DFT-r2SCAN gives MnHf4N5 (space group I4/m, no. 87) an electronic DOS at the Fermi energy of 0.19 per eV per atom.

DFT-r2SCAN predicts that Eu2VO4(SO4) (space group I-4m2, no. 119) has a S 3p PDOS per atom integrated over occupied states of 1.2, an occupied S 3p band center relative to the Fermi level of -9.05 eV, an O 2p PDOS per atom integrated over occupied states of 4.8 and an occupied O 2p band center relative to the Fermi level of -4.72 eV.

DFT-r2SCAN gives Pd6InO8 (space group Fm-3m, no. 225) an elastic constant C11 of 207 GPa, an elastic constant C12 of 139 GPa and an elastic constant C44 of 40.0 GPa.

DFT-r2SCAN predicts that GdScSi (space group I4/mmm, no. 139) has an imaginary part of the interband dielectric function at 3 eV of 12 and an imaginary part of the interband dielectric function at 5 eV of 7.7.

DFT-r2SCAN gives VMnCo2 (space group Fm-3m, no. 225) a L* (CIELAB colour) of 83, a CIELAB a* (+ red, − green) of -1, a CIELAB b* of -3 and a C*ab of 3.

DFT-r2SCAN predicts that NiPt (space group C2/m, no. 12) has a mean atoms-in-molecules (AIM) charge on Ni of 0.37 e and a mean atoms-in-molecules (AIM) charge on Pt of -0.37 e.

DFT-r2SCAN gives Y2Mg3Au4 (space group P-3m1) an absorption cross section per particle volume (C_abs/V) for a small sphere immersed in water, 400 to 700 nm of 26 μm²/μm³ and an absorption cross section per particle volume (C_abs/V) for a small sphere immersed in water, 700 to 1350 nm of 4.2 μm²/μm³.

DFT-r2SCAN gives Sc3ON2 (space group Immm, no. 71) a L* (CIELAB colour) of 48, a CIELAB a* (+ red, − green) of 62, a CIELAB b* of 25 and a C*ab of 67.

DFT-r2SCAN predicts that Sr2MgPaS5 (space group Cmc2_1, no. 36) has a magnitude of the Pa spin magnetic moment with spin-orbit coupling of 0.84 μB.

DFT-r2SCAN predicts that Nb2(PO4)3 (space group C2/c, no. 15) has an absorption cross section per particle volume (C_abs/V) for a small sphere immersed in water, 400 to 700 nm of 0.01 μm²/μm³ and an absorption cross section per particle volume (C_abs/V) for a small sphere immersed in water, 700 to 1350 nm of 2.0 μm²/μm³.

DFT-r2SCAN predicts that SrCa2Cu (space group P4/mmm, no. 123) has a cell volume per atom of 34.3 Å3/atom.

r2SCAN+rVV10 gives Ba2PaAs3 (space group C2/m, no. 12) a principal component of the electric field gradient at the protactinium site of 3.78 ×10²¹ V/m² and an asymmetry parameter of the electric field gradient at Pa of 0.18.

r2SCAN+rVV10 gives Sr2C2I (space group P-1, no. 2) an unscreened free-carrier plasma energy ħω_p of 1.87 eV, a minimum unscreened ħω_p over polarizations of 0.95 eV, a first (lowest) plasmon energy of 11.67 eV, a solar absorptance of an opaque sample of 75 %, a T_vis of a 10 nm film of 78 % and a hyperbolic spectral bandwidth Δ(ħω) of 0.51 eV.

DFT-r2SCAN predicts that TmZnGa (space group P6_3/mmc, no. 194) has an unscreened free-carrier plasma energy ħω_p of 4.25 eV, a minimum unscreened ħω_p over polarizations of 2.94 eV, a first (lowest) plasmon energy of 14.29 eV, a plasmonic FOM (−Re ε/Im ε) at 633 nm of 0.47, a solar absorptance of an opaque sample of 42 % and a T_vis of a 10 nm film of 38 %.

DFT-r2SCAN predicts that Zr2RuAl3 (space group R-3m, no. 166) has an imaginary part of the interband dielectric function at 3 eV of 12 and an imaginary part of the interband dielectric function at 5 eV of 8.8.

DFT-r2SCAN gives Ta2Rh9Cu (space group P4/mmm, no. 123) an imaginary part of the interband dielectric function at 0.5 eV of 84, an imaginary part of the interband dielectric function at 0.75 eV of 72, an imaginary part of the interband dielectric function at 1 eV of 66, an imaginary part of the interband dielectric function at 1.25 eV of 53, an imaginary part of the interband dielectric function at 1.5 eV of 44 and an imaginary part of the interband dielectric function at 2 eV of 33.

DFT-r2SCAN gives yttrium selenide fluoride (space group P-6m2, no. 187) a hole effective mass in the ab plane of 1.2 m₀ and an effective mass of holes in the c direction of 2.0 m₀.

DFT-HSE06 gives LiTl2NpSe4 (space group P2/m, no. 10) a calculated band-gap energy of 0.40 eV.

r2SCAN+rVV10 gives ordered Y2Se0.5S2.5 (space group Immm, no. 71) a principal component of the electric field gradient at the selenium site of 2.76 ×10²¹ V/m² and an asymmetry parameter of the electric field gradient at Se of 0.41.

r2SCAN+U+rVV10 gives CsTi(C2O4)2·5H2O (space group P2_1/m, no. 11) a Cs 5p PDOS per atom integrated over occupied states of 6.0, a centre of gravity of the occupied Cs 5p states with respect to the top of the valence band of -7.66 eV, a Ti 3d PDOS per atom integrated over occupied states of 2.1, a centre of gravity of the occupied Ti 3d states with respect to the top of the valence band of -2.90 eV, a H 1s PDOS per atom integrated over occupied states of 0.4 and a centre of gravity of the occupied H 1s states with respect to the top of the valence band of -8.90 eV.

DFT-r2SCAN predicts that Ba2Pt2Sn (space group C2/c, no. 15) has a resistivity–mean free path product along the worst axis of 34.2 ×10⁻¹⁶ Ω m².

DFT-r2SCAN gives GdRh2Si2 (space group I4/mmm, no. 139) an imaginary part of the interband dielectric function at 0.5 eV of 85, an imaginary part of the interband dielectric function at 0.75 eV of 50, an imaginary part of the interband dielectric function at 1 eV of 39, an imaginary part of the interband dielectric function at 1.25 eV of 27, an imaginary part of the interband dielectric function at 1.5 eV of 21 and an imaginary part of the interband dielectric function at 2 eV of 16.

DFT-r2SCAN predicts that La2Ag3ZnSn4 (space group P-4m2, no. 115) has an unscreened free-carrier plasma energy ħω_p of 3.90 eV, a minimum unscreened ħω_p over polarizations of 1.73 eV, a first (lowest) plasmon energy of 12.32 eV, a solar absorptance of an opaque sample of 42 %, a T_vis of a 10 nm film of 21 % and a hyperbolic spectral bandwidth Δ(ħω) of 0.00 eV.

r2SCAN+rVV10 predicts that C16H15BrN2OS2 (space group P-1, no. 2) has a principal component of the electric field gradient at the oxygen site of 17.5 ×10²¹ V/m², an asymmetry parameter of the electric field gradient at O of 0.70, a modulus of the oxygen nuclear quadrupole coupling e²Qq/h of 10.8 MHz, a frequency of the uppermost O NQR line of 3.02 MHz, a principal component of the electric field gradient at the bromine site of 73.9 ×10²¹ V/m² and an asymmetry parameter of the electric field gradient at Br of 0.09.

DFT-r2SCAN gives Cr2RhC (space group R3m) a cell volume per atom of 10.9 Å3/atom.

DFT-r2SCAN predicts that RbPbPdF6 (space group Imma, no. 74) has a VB1–VB2 splitting in the spin channel of the VBM of 0.00 eV.

DFT-r2SCAN predicts that Ni3AsS (space group Pmc2_1, no. 26) (remark: elastically unstable) has an elastic constant C11 of 189 GPa, an elastic constant C12 of 120 GPa, an elastic constant C13 of 112 GPa, an elastic constant C22 of 216 GPa, an elastic constant C23 of 87.6 GPa and an elastic constant C33 of 175 GPa.

DFT-r2SCAN predicts that Zr5Pt3 (space group P6_3/mcm, no. 193) has a mean Zr Bader volume of 15.4 Å^3 and a mean Pt Bader volume of 27.3 Å^3.

r2SCAN+rVV10 predicts that Fr5TlBr6 (space group C2/m) has a mean Fr Bader volume of 45.8 Å^3, a mean Tl Bader volume of 35.9 Å^3 and a mean Br Bader volume of 46.8 Å^3.

DFT-r2SCAN predicts that AuGeAs2 (space group I-42d, no. 122) has a modulus of the arsenic nuclear quadrupole coupling e²Qq/h of 56.8 MHz and a frequency of the uppermost As NQR line of 32.4 MHz.

r2SCAN+rVV10 gives BaInP (space group P3m1, no. 156) a calculated minimum vertical gap between the valence and conduction bands of 0.75 eV.

DFT-r2SCAN predicts that LaMgPt2Al (space group I-4m2, no. 119) has a ħω_p of 4.73 eV, a vF,rms of 5.74 ×10⁵ m/s, a ρλ of 13.3 ×10⁻¹⁶ Ω m², a minimum plasma frequency of 4.08 eV, a largest principal value of ωp of 5.03 eV and a product of resistivity and electron mean free path along the most favourable axis of 11.3 ×10⁻¹⁶ Ω m².